Calculations on La3TaO7 (space group C2221) with DD-PBE0 yield a calculated smallest valence-to-conduction band gap at the same k-point of 5.891 eV. In experiments on La3TaO7 (orthorhombic weberite, Cmcm), the band gap is 4.6 eV.